DFT results

the reaction CCHC(C)CHO* + O* → CCHC(C)CO* + OH* on Ru(10-11); harmonic transition-state theory on rev-vdW-DF2 (remark: this method missed its lab check on barriers); log10 of the forward rate constant in s⁻¹ at 200 °C, per site at unit coverages -2.7; log10 of the forward rate constant in s⁻¹ at 300 °C, per site at unit coverages 0.0; log10 of the forward rate constant in s⁻¹ at 400 °C, per site at unit coverages 1.9; base-10 logarithm of the per-site reverse rate constant in s⁻¹ at 300 °C and unit coverages 4.6
*CH₂N → *CH₂ + *N over Rh(111); harmonic transition-state theory on optB88-vdW//rev-vdW-DF2 (remark: the same calculation in rev-vdW-DF2 missed its lab check on barriers); log10 of the forward rate constant in s⁻¹ at 200 °C -2.4; log10 of the forward rate constant in s⁻¹ at 300 °C 0.4; log10 of the forward rate constant in s⁻¹ at 400 °C 2.3; base-10 logarithm of the per-site reverse rate constant in s⁻¹ at 300 °C and unit coverages 0.1
loss of one H atom from adsorbed CHCHNH to the surface, forming CHCHN* and H*, on Si-terminated NiSi₂(111); harmonic transition-state theory on optB88-vdW//rev-vdW-DF2 (remark: the same calculation in rev-vdW-DF2 missed its lab check on barriers); log10 of the forward rate constant in s⁻¹ at 200 °C 1.4; log10 of the forward rate constant in s⁻¹ at 300 °C 3.4; log10 of the forward rate constant in s⁻¹ at 400 °C 4.8; base-10 logarithm of the per-site reverse rate constant in s⁻¹ at 300 °C and unit coverages 7.4
reaction Ir(acac)(CO)2* → Ir(CO)2* + acac* on Ir(111) precovered with 1.2 acac per nm², 1.61 nm² cell, acac: acetylacetonate; harmonic transition-state theory on rev-vdW-DF2 (remark: this method missed its lab check on clean surfaces' barriers; the saddle has no imaginary mode on a rigid slab; DFT didn't follow the whole path; may be too fast, as any rise to the separated fragments isn't counted); log10 of the forward rate constant in s⁻¹ at 200 °C 1.6; log10 of the forward rate constant in s⁻¹ at 300 °C 3.4; log10 of the forward rate constant in s⁻¹ at 400 °C 4.7; base-10 logarithm of the reaction probability per incident gas molecule at 300 °C, if not blocked by the layer 0.0
reaction TaCp(CO)3* → TaCp(CO)2* + CO* on Si-terminated TaSi2(10-12); harmonic transition-state theory on rev-vdW-DF2 (remark: this method missed its lab check on barriers; the surface itself rearranges; the barrier may be far too high, as the path may not begin at the reactant's lowest pose; an earlier saddle may be higher); log10 of the forward rate constant in s⁻¹ at 200 °C 4.1; log10 of the forward rate constant in s⁻¹ at 300 °C 5.8; log10 of the forward rate constant in s⁻¹ at 400 °C 6.9; base-10 logarithm of the per-site reverse rate constant in s⁻¹ at 300 °C and unit coverages 0.3
reaction Ni(iPr-amd)2* → Ni(CH3CH(CH3)NC(CH3)NC(CH3)CH3)(iPr-amd)* + H* on Al/Ni-terminated NiAl(110) precovered with 0.6 iPr-amd per nm², 1.64 nm² cell, iPr-amd: N,N'-diisopropylacetamidinate; harmonic transition-state theory on optB88-vdW//rev-vdW-DF2 (remark: the same calculation in rev-vdW-DF2 missed its lab check on clean surfaces' barriers; may be too fast, as any rise to the separated fragments isn't counted); log10 of the forward rate constant in s⁻¹ at 200 °C 1.5; log10 of the forward rate constant in s⁻¹ at 300 °C 3.4; log10 of the forward rate constant in s⁻¹ at 400 °C 4.8; base-10 logarithm of the reaction probability per incident gas molecule at 300 °C, if not blocked by the layer -2.6
reaction Ti(N(CH3)2)2Cl2* + H* → Ti(N(CH3)2)2Cl* + HCl* on Si-terminated C54-TiSi2(111); harmonic transition-state theory on RPBE//rev-vdW-DF2; log10 of the forward rate constant in s⁻¹ at 200 °C, per site at unit coverages -4.0; log10 of the forward rate constant in s⁻¹ at 300 °C, per site at unit coverages -0.9; log10 of the forward rate constant in s⁻¹ at 400 °C, per site at unit coverages 1.2; base-10 logarithm of the per-site reverse rate constant in s⁻¹ at 300 °C and unit coverages 6.3
*WCl₂ → *WCl + *Cl over W(110); harmonic transition-state theory on optB88-vdW//rev-vdW-DF2 (remark: the same calculation in rev-vdW-DF2 missed its lab check on barriers); log10 of the forward rate constant in s⁻¹ at 200 °C 5.3; log10 of the forward rate constant in s⁻¹ at 300 °C 6.7; log10 of the forward rate constant in s⁻¹ at 400 °C 7.7; base-10 logarithm of the per-site reverse rate constant in s⁻¹ at 300 °C and unit coverages 7.0
CH₃C(O)₂CC(CH₂)O* fragmentation step giving CH₃C(O)O* + CH₂C(C)O* on an Mo(111) slab; harmonic transition-state theory on rev-vdW-DF2 (remark: this method missed its lab check on barriers); log10 of the forward rate constant in s⁻¹ at 200 °C 8.5; log10 of the forward rate constant in s⁻¹ at 300 °C 9.4; log10 of the forward rate constant in s⁻¹ at 400 °C 10.0; base-10 logarithm of the per-site reverse rate constant in s⁻¹ at 300 °C and unit coverages 2.0
Cl transfer from TiCpCl3* to AlH(CH₃)₂* giving TiCpCl2* and AlH(CH₃)₂Cl* on Al-terminated γ-TiAl(110); harmonic transition-state theory on RPBE//rev-vdW-DF2 (remark: may include the slab's own magnetism; DFT didn't follow the whole path); log10 of the forward rate constant in s⁻¹ at 200 °C, per site at unit coverages 4.2; log10 of the forward rate constant in s⁻¹ at 300 °C, per site at unit coverages 5.5; log10 of the forward rate constant in s⁻¹ at 400 °C, per site at unit coverages 6.4
the reaction TaCl5* → TaCl4* + Cl* on N-terminated ε-TaN(10-11); harmonic transition-state theory on rev-vdW-DF2 (remark: this method missed its lab check on barriers; it probably has a faster way to split); log10 of the forward rate constant in s⁻¹ at 200 °C 11.3; log10 of the forward rate constant in s⁻¹ at 300 °C 11.4; log10 of the forward rate constant in s⁻¹ at 400 °C 11.4; base-10 logarithm of the per-site reverse rate constant in s⁻¹ at 300 °C and unit coverages -4.3; log10 of the fraction of gas-phase collisions with the surface that lead to reaction at 300 °C 0.0
reaction Co(acac)* → Co* + acac* on Si-terminated CoSi2(111), acac: acetylacetonate; harmonic transition-state theory on rev-vdW-DF2 (remark: this method missed its lab check on barriers; the barrier may be too low, as DFT didn't follow the whole path); log10 of the forward rate constant in s⁻¹ at 200 °C 7.5; log10 of the forward rate constant in s⁻¹ at 300 °C 8.7; log10 of the forward rate constant in s⁻¹ at 400 °C 9.5; base-10 logarithm of the per-site reverse rate constant in s⁻¹ at 300 °C and unit coverages 7.1
reaction Ni(EtCp)* + H* → Ni* + EtCpH* on Ni/Si-terminated NiSi(111), EtCpH: 1-ethylcyclopentadiene; harmonic transition-state theory on optB88-vdW//rev-vdW-DF2 (remark: the same calculation in rev-vdW-DF2 missed its lab check on barriers; the saddle is only one stage's, and another may be higher; DFT didn't follow the whole path); log10 of the forward rate constant in s⁻¹ at 200 °C, per site at unit coverages -8.7; log10 of the forward rate constant in s⁻¹ at 300 °C, per site at unit coverages -4.8; log10 of the forward rate constant in s⁻¹ at 400 °C, per site at unit coverages -2.0; base-10 logarithm of the per-site reverse rate constant in s⁻¹ at 300 °C and unit coverages -0.3
*CH₃CHNCH₃ → *CH₃CNCH₃ + *H over Cu(111); harmonic transition-state theory on r²SCAN+rVV10//rev-vdW-DF2 (remark: the same calculation in rev-vdW-DF2 missed its lab check on barriers); log10 of the forward rate constant in s⁻¹ at 200 °C 4.8; log10 of the forward rate constant in s⁻¹ at 300 °C 6.2; log10 of the forward rate constant in s⁻¹ at 400 °C 7.2; base-10 logarithm of the per-site reverse rate constant in s⁻¹ at 300 °C and unit coverages 6.6; log10 of the fraction of gas-phase collisions with the surface that lead to reaction at 300 °C -2.3
CH₃C* → CH₃* + C* on Ni(111); harmonic transition-state theory on r²SCAN+rVV10//rev-vdW-DF2 (remark: the same calculation in rev-vdW-DF2 missed its lab check on barriers); log10 of the forward rate constant in s⁻¹ at 200 °C -6.8; log10 of the forward rate constant in s⁻¹ at 300 °C -3.3; log10 of the forward rate constant in s⁻¹ at 400 °C -0.8; base-10 logarithm of the per-site reverse rate constant in s⁻¹ at 300 °C and unit coverages 3.9
the reaction SiClI3* → SiClI2* + I* on Si-terminated ZrSi2(021) (axes c < a < b); harmonic transition-state theory on rev-vdW-DF2 (remark: this method missed its lab check on barriers; the path may rise further; only an estimate, as no saddle converged); log10 of the forward rate constant in s⁻¹ at 200 °C 12.2; log10 of the forward rate constant in s⁻¹ at 300 °C 12.1; log10 of the forward rate constant in s⁻¹ at 400 °C 12.1; base-10 logarithm of the per-site reverse rate constant in s⁻¹ at 300 °C and unit coverages -2.5; log10 of the fraction of gas-phase collisions with the surface that lead to reaction at 300 °C 0.0
splitting of adsorbed CH₃CH₂CH₂CH₃ into adsorbed CH₃CH₂CH₂CH₂ and one hydrogen adatom on the silicon-terminated (101̄1) plane of hexagonal MoSi₂; harmonic transition-state theory on RPBE//rev-vdW-DF2 (remark: the reactant is unbound in this method, so this means little); log10 of the forward rate constant in s⁻¹ at 200 °C -5.0; log10 of the forward rate constant in s⁻¹ at 300 °C -2.1; log10 of the forward rate constant in s⁻¹ at 400 °C 0.0
the reaction CoH(PF3)3* → CoH(PF3)2* + PF3* on Co/Si-terminated CoSi(100); harmonic transition-state theory on r²SCAN+rVV10//rev-vdW-DF2 (remark: the same calculation in rev-vdW-DF2 missed its lab check on barriers; the energy of spin polarization is rev-vdW-DF2's; the slab's lower magnetic state isn't used); log10 of the forward rate constant in s⁻¹ at 200 °C 8.4; log10 of the forward rate constant in s⁻¹ at 300 °C 9.1; log10 of the forward rate constant in s⁻¹ at 400 °C 9.7
bond cleavage in Mo(NH₂)Br₄* yielding Mo(NH₂)Br₃* and Br* on the Mo/N-terminated (001) facet of β-phase Mo₂N; harmonic transition-state theory on rev-vdW-DF2 (remark: this method missed its lab check on barriers); log10 of the forward rate constant in s⁻¹ at 200 °C 11.5; log10 of the forward rate constant in s⁻¹ at 300 °C 11.7; log10 of the forward rate constant in s⁻¹ at 400 °C 11.9; base-10 logarithm of the per-site reverse rate constant in s⁻¹ at 300 °C and unit coverages 2.9
reaction AlH(Cp)* → Al(Cp)* + H* on Al-terminated Al3Ta(110); harmonic transition-state theory on optB88-vdW//rev-vdW-DF2 (remark: the same calculation in rev-vdW-DF2 missed its lab check on barriers; the saddle is mainly another motion than the bond's breaking); log10 of the forward rate constant in s⁻¹ at 200 °C 7.1; log10 of the forward rate constant in s⁻¹ at 300 °C 8.2; log10 of the forward rate constant in s⁻¹ at 400 °C 9.0
the reaction CH2N* → HCN* + H* on N/Ti-terminated TiN(100); harmonic transition-state theory on RPBE//rev-vdW-DF2; log10 of the forward rate constant in s⁻¹ at 200 °C 1.1; log10 of the forward rate constant in s⁻¹ at 300 °C 3.1; log10 of the forward rate constant in s⁻¹ at 400 °C 4.5; base-10 logarithm of the per-site reverse rate constant in s⁻¹ at 300 °C and unit coverages 13.1